Simulation summary

amorphous InGaZnO_x (In/Ga/Zn molar ratio 3/1/1), O atom (bonded to 3 In; 2.18 Å from the defect) at an O vacancy (charge 0; the missing O was bonded to 2 In and 1 Zn; nearest metals In at 2.0 Å, Zn at 2.1 Å, In at 2.6 Å, In at 2.7 Å and Ga at 3.4 Å) by r2SCAN (remark: such values missed their lab check; a learned potential made the glass; it may ionize in a larger cell) → ¹⁷O C_Q 1.59 MHz, electric field gradient asymmetry parameter 0.67
pair of neutral H and Zr atoms in vacuum, lowest electronic state found, head-on collision, by centre-of-mass energy by scalar-relativistic MP2 (remark: not checked against measurements) → classical turning point at 1 eV 1.253 Å, classical turning point at 3 eV 1.154 Å, classical turning point at 10 eV 0.965 Å, classical turning point at 30 eV 0.749 Å, classical turning point at 100 eV 0.520 Å, classical turning point at 300 eV 0.3303 Å
decomposition of adsorbed Ta(NH)Cl3 to adsorbed TaNCl3 and adsorbed H on the nitrogen-terminated (10-11) face of ε-TaN by optB88-vdW//rev-vdW-DF2 (remark: this method puts whole depositions too far uphill) → reaction energy for separately adsorbed reactants and products -1.01 eV
O-site F in amorphous In-Ga mixed oxide ([In]:[Ga] = 2:1), at an O site originally bonded to In at 2.08 Å, In at 2.14 Å, In at 2.15 Å, In at 2.40 Å, Fermi level at the conduction band minimum, against ½F2 and ½O2 by HSE06 (relaxed in HSE06) (remark: a learned potential made the glass; not checked against measurements; one site in one model) → E_f (q = +1) -1.43 eV, E_f (q = -1) 1.45 eV
MeSH adsorbed on bare Cu(111), coverage 1.14 per nm², intact by RPBE (remark: the same calculation in r2SCAN+rVV10 missed its lab check) → adsorption energy (negative if bound) -0.13 eV
gaseous AcOH⁺, doublet, cation of: acetic acid by ωB97X-D3(BJ) → Hirshfeld spin density on the OH group 0.04, Hirshfeld ρ_spin(O not bonded to H) 0.82
electron-impact dissociative attachment of GaClBr gas forming GaBr and Cl⁻ by CCSD(T)//ωB97X-D3(BJ) (remark: not checked against measurements) → thermochemical threshold at 0 K -1.51 eV
aqueous reaction of water with the GeO2 model cluster Ge(OH)2F-OGe(OH)3 that breaks the Ge–O bond, 3 further explicit waters, in pure water, associative path by ωB97M-V/SMD//B3LYP-D4 (remark: this method missed its lab check) → gas-phase electronic energy component of the Gibbs free energy of activation at 25 °C -44.2 kJ/mol, continuum solvation term of the activation Gibbs energy ΔG‡ at 25 °C 0.0 kJ/mol, ZPE correction to the activation free energy at 25 °C 11.1 kJ/mol, thermal enthalpy contribution to ΔG‡ at 25 °C -4.7 kJ/mol, entropy correction (-TΔS) to the Gibbs activation energy at 25 °C 57.2 kJ/mol
bare C54-TiSi2(001), reaction Mo(NMe2)4 → Mo(NMe2)3* + NMe2* (Mo(NMe2)4 = tetrakis(dimethylamido)molybdenum), 1.57 nm² cell, gas at 10 Pa by transition-state theory on optB88-vdW//r²SCAN+rVV10 (remark: r2SCAN+rVV10 missed its lab check on sticking probabilities; a structure isn't fully relaxed; its electronic state is in doubt; other bonds change too; the product can fall back, so it assumes a further step that takes 1 s; the slab has a lower form; with estimated vibrations) → log10 of net reaction events per site per second at 150 °C, disregarding competing reactions -4.2, log10 of net reaction events per site per second at 250 °C, disregarding competing reactions -3.6, log10 of net reaction events per site per second at 350 °C, disregarding competing reactions -3.2, log10 of net reaction events per site per second at 450 °C, disregarding competing reactions -2.9
an In dangling bond (backed by two As and one O) near the interface of HfO2 on In-terminated InAs(001), 0.3 Å into the InAs from interface 1, the upper cation-terminated (001) face of InAs against HfO2, total charge 0, reaction: In• + HF → In-F + H by HSE06 + transition-state theory with a kT/h prefactor (remark: one path at one site in one model; the released atom ends up bonded, not free; not checked against measurements) → decadic logarithm of the ZPVE-corrected rate constant of the reverse reaction in s⁻¹ at 125 °C 3.2, decadic logarithm of the ZPVE-corrected rate constant of the reverse reaction in s⁻¹ at 400 °C 7.4
HfCl4 adsorbed on bare Au(111), coverage 0.86 per nm², intact by r²SCAN+rVV10 (remark: this method missed its lab check; the real surface's reconstruction is left out) → adsorption energy (negative if bound) -0.73 eV
α-cristobalite SiO2(101) with a surface NH2 density of 4.9 nm⁻², reaction N-H* + ZrCl4 → N-ZrCl3* + HCl (first ligand exchange), 1.63 nm² cell by HSE06-D3(BJ)//r²SCAN+rVV10 with a ωB97M-V cluster correction (remark: not checked against measurements; the surface is metastable, as it has a lower form) → reactant adsorption energy (negative if bound) -1.87 eV, reaction energy with reactants and products at infinite separation -0.52 eV, energy of reaction with all products still adsorbed, relative to the isolated reactants -0.78 eV, energy required to desorb the gaseous product 0.27 eV
Ag at the Σ9 symmetric tilt boundary with GB plane (221) and tilt axis [1-10] in bcc Mo, one solute atom per 0.89 nm² by r2SCAN (remark: this method missed its lab check) → E_seg at the most favorable segregation site, relative to a substitutional site in bulk Mo (negative if bound) -1.13 eV
the gas-phase dissociation AsHBr2 → AsHBr + Br by B2GP-PLYP-D3(BJ)//ωB97X-D3(BJ) (remark: not checked against measurements) → bond strength (BDE, 0 K) 2.56 eV
amorphous Ga-Zn oxide (Ga:Zn = 2:1), Ga atom (neighbours O at 1.79, 1.83, 1.84 and 1.91 Å; nearest metal Ga at 2.68 Å; 4.39 Å from the defect) at an O vacancy (charge +1; the missing O was bonded to 3 Ga; nearest metals Ga at 1.7 Å, Ga at 2.4 Å, Zn at 3.3 Å, Zn at 3.4 Å and Ga at 3.5 Å) by r2SCAN (remark: a learned potential made the glass; this form is never the stable one in HSE06) → site-projected s spin magnetisation (PAW sphere) 0.004 electrons, p-electron spin moment of the atom within its PAW sphere 0.004 electrons, d-orbital spin population in the atom's PAW sphere 0.001 electrons
ionizing collision of an electron with a free InOCl molecule producing InO + Cl⁺ + 2e by CCSD(T)//ωB97X-D3(BJ) (remark: not checked against measurements) → thermochemical threshold at 0 K 16.20 eV
amorphous In-Ga-Zn oxide (In:Ga:Zn = 1:3:6), Zn atom (neighbours O at 1.97, 1.97, 1.99 and 2.08 Å; nearest metal Zn at 3.09 Å; 4.59 Å from the defect) at an O vacancy (charge +1; the missing O was bonded to 2 Ga and 2 Zn; nearest metals Ga at 1.9 Å, Zn at 2.4 Å, Zn at 2.4 Å, Ga at 2.7 Å and Ga at 3.5 Å) by LAK on r²SCAN geometries (remark: a learned potential made the glass; this form is never the stable one in HSE06) → site-projected s spin magnetisation (PAW sphere) 0.001 electrons, p-electron spin moment of the atom within its PAW sphere 0.001 electrons, d-orbital spin population in the atom's PAW sphere 0.002 electrons
gaseous Co(CO)3, name: tricarbonylcobalt by CCSD(T)//ωB97X-D3(BJ) (remark: not checked against measurements; a large triples correction; spin-contaminated) → vertical electron affinity 1.80 eV, EA_ad 2.22 eV, first VDE of the corresponding monoanion 2.51 eV
monoclinic ZrO2 (space group P2_1/c, No. 14), interstitial C (C_{i}), charge +3, spin 1/2, about C1 symmetry by r²SCAN on HSE06 geometries (remark: this charge is never the stable one) → total spin population on the C atoms 0.59 electrons, total spin population on the O atoms 0.35 electrons, total spin population on the Zr atoms 0.06 electrons
V adatom on a free-standing 1H-WS2 monolayer containing a single top-layer S vacancy by r²SCAN+rVV10 (remark: this method missed its lab check) → binding energy at the most stable site, relative to the free atom (positive = bound) 3.84 eV, ETS − E_free atom for penetration through the sheet 0.53 eV, relative energy of the deepest site (zero: V atom in its bulk) 1.07 eV, energy at the through-sheet saddle point with respect to bulk vanadium 5.44 eV, lowest-energy-site energy with respect to an adatom on the pristine monolayer -1.90 eV, relative energy of the pass-through transition state (zero: adatom on pristine sheet) 2.47 eV
amorphous InGaZnO_x (In/Ga/Zn molar ratio 4/2/3), O atom (bonded to 2 In and 2 Zn; 2.78 Å from the defect) at an O vacancy holding one H (charge +1; as H on metal; the missing O was bonded to 3 In and 1 Zn; nearest metals In at 2.1 Å, In at 2.3 Å, Zn at 2.3 Å, In at 2.4 Å and Zn at 3.2 Å) by r2SCAN (remark: not checked against measurements; a learned potential made the glass; without the cell's charged background, about 0.2 eV higher per unit of positive charge; with the core hole its sign may differ) → O 1s XPS binding energy shift (initial-state approximation) referenced to the mean of all O sites in the defect-free film 0.46 eV, ΔEB(O 1s, initial state) with respect to the same site in the defect-free cell 0.11 eV
tetragonal Cr5B3 (space group I4/mcm, No. 140), r2SCAN structure by HSE06 + Boltzmann transport with a constant mean free path (remark: not checked against measurements) → transverse orbital magnetoresistance Δρ/ρ at Bλ = 100 T nm (averaged over three axes) 3.9 %, transverse orbital magnetoresistance Δρ/ρ at Bλ = 1000 T nm (averaged over three axes) 65 %, relative resistivity change from orbital motion in a longitudinal magnetic field, averaged over three axes at Bℓ = 100 T nm 1.7 %, relative resistivity change from orbital motion in a longitudinal magnetic field, averaged over three axes at Bℓ = 1000 T nm 21 %
gas-phase dissociative electron attachment e⁻ + PH2Et → PHEt⁻ + H by CCSD(T)//ωB97X-D3(BJ) (remark: not checked against measurements) → thermochemical threshold at 0 K 2.44 eV
the gas-phase dissociative electron attachment e⁻ + GaCl(OiPr) → GaCl + OiPr⁻ by PBE0-D3(BJ)//ωB97X-D3(BJ) (remark: not checked against measurements) → thermochemical threshold at 0 K -0.13 eV